Fe3Ni2 (C2/m)
functional: MACE-MPA-0 (machine-learned potential)
lowest optical phonon at the zone centre (negative if imaginary): 79.27 cm⁻¹

Al3NPAs (P3m1)
functional: DFT (PBEsol)
lowest optical phonon at the zone centre (negative if imaginary): 74.35 cm⁻¹

Cs2HF (R-3m)
functional: DFT (PBE)
lowest optical phonon at the zone centre (negative if imaginary): 37.42 cm⁻¹

ordered CdSe0.8Te0.2 (I-4m2)
functional: MACE-MPA-0 (machine-learned potential)
lowest optical phonon at the zone centre (negative if imaginary): 30.98 cm⁻¹

GaAlPSb (R3m)
functional: PET-MAD-S 1.6+D3(BJ) (machine-learned potential)
lowest optical phonon at the zone centre (negative if imaginary): 72.39 cm⁻¹

HfZrCN (P4/mmm)
functional: DFT (PBE)
lowest optical phonon at the zone centre (negative if imaginary): 180.5 cm⁻¹

ordered Sb2Se0.5Te2.5 (Cm)
functional: DFT (PBE)
lowest optical phonon at the zone centre (negative if imaginary): 33.41 cm⁻¹

CaMgO4 (P2_1/c)
functional: DFT (PBEsol)
lowest optical phonon at the zone centre (negative if imaginary): 100.0 cm⁻¹
mean electronic relative permittivity: 3.308
long-wavelength refractive index (mean over directions): 1.819

Nb2W3 (Fmmm)
functional: PET-MAD-S 1.6 (machine-learned potential)
lowest optical phonon at the zone centre (negative if imaginary): 59.46 cm⁻¹

C (Fmmm)
functional: rev-vdW-DF2
lowest optical phonon at the zone centre (negative if imaginary): 842.4 cm⁻¹

SnGeSeTe (R3m)
functional: PET-OMAD-S (machine-learned potential)
lowest optical phonon at the zone centre (negative if imaginary): 60.03 cm⁻¹

ordered HfS1.5Se0.5 (Cm)
functional: PET-OMAD-S+D3(BJ) (machine-learned potential)
lowest optical phonon at the zone centre (negative if imaginary): 61.38 cm⁻¹

ordered InSe0.5S0.5 (P-3m1)
functional: r²SCAN+D4
lowest optical phonon at the zone centre (negative if imaginary): 18.04 cm⁻¹

FePCl (Pmn2_1)
functional: DFT (PBE)
lowest optical phonon at the zone centre (negative if imaginary): 123.2 cm⁻¹

CaSiGe (R3m)
functional: DFT-LDA
lowest optical phonon at the zone centre (negative if imaginary): 157.9 cm⁻¹

InGaNAs (R3m)
functional: PET-OMat-S (machine-learned potential)
lowest optical phonon at the zone centre (negative if imaginary): 72.09 cm⁻¹